DFT results

With r²SCAN+rVV10, we obtain for one Ar atom in MgAl$_2$O$_4$ with an amorphous structure (at one cell's bottleneck, in a ring of 4 Al, 1 Mg and 5 O atoms, centred 1.29 Å from the nearest atom of the undisturbed glass, closest contact Ar to Al 2.23 Å, at the transition state) (remark: a learned potential made the glass; bonds of the glass change; a lower path may be missing) a Bader charge of Ar of -0.11 e, a largest displacement of an atom of the glass of 1.80 Å, a strain energy of the glass of 2.69 eV and a strain energy that stays once the gas is removed of 0.66 eV.

With r²SCAN+rVV10, we obtain for one Ar atom in Zr$_2$Al$_2$O$_7$ with an amorphous structure (at one cell's bottleneck, in a ring of 4 Al, 1 Zr and 5 O atoms, centred 2.17 Å from the nearest atom of the undisturbed glass, closest contact Ar to O 2.39 Å, at the transition state) (remark: a learned potential made the glass; bonds of the glass change; a lower path may be missing) a Bader charge of Ar of -0.08 e, a largest displacement of an atom of the glass of 0.93 Å and a strain energy of the glass of 2.34 eV.